{"compound": "Si₇Ge", "space_group": "P-43m", "system": "+2.4% biaxial strain parallel to (001)", "method": "LDA+SOC", "remark": "doubtful: the gap is so narrow that the bands may be crossed or inverted", "calculated bandgap energy [eV]": 0.1}
{"compound": "MnTm₄LiO₈", "space_group": "Cmmm", "method": "PBE+U", "formation energy from the elements [eV atom⁻¹]": -3.3}
{"compound": "Cd₄SSe₂Te", "space_group": "P3m1", "system": "+1% biaxial strain parallel to (0001)", "method": "HSE", "calculated E_g (direct) [eV]": 0.731}
{"compound": "NbHfSr₂O₆", "space_group": "P4/mmm", "method": "MACE-MPA-0 (machine-learned potential)", "elastic stiffness c44 [GPa]": 63.43}